Computed values

MgZn<sub>2</sub>SeTe<sub>2</sub> [P3m1], substitutional As on the Te site (next to 3 Mg and 1 Zn), 1 in every 18 substituted | r2SCAN+D4 | substitution energy E<sub>sub</sub>: 1.62 eV
HfTaNi<sub>6</sub> [P-6m2], substitutional Al on the Ni site (site 1 of 2), 1 in every 18 substituted | GGA-PBEsol | substitution energy E<sub>sub</sub>: 0.46 eV
VCr<sub>2</sub>AlB<sub>4</sub> [Pmmm], substitutional Zr on the vanadium site, 1 in every 4 substituted | optB86b-vdW (remark: doubtful: it includes the strain energy of another functional's geometry) | substitution energy E<sub>sub</sub>: 0.81 eV
MnPt<sub>2</sub>Ag [P2/m], substitutional Cu on the Pt site, 1 in every 16 substituted | PET-OMat-S (machine-learned potential) | substitution energy E<sub>sub</sub>: 0.51 eV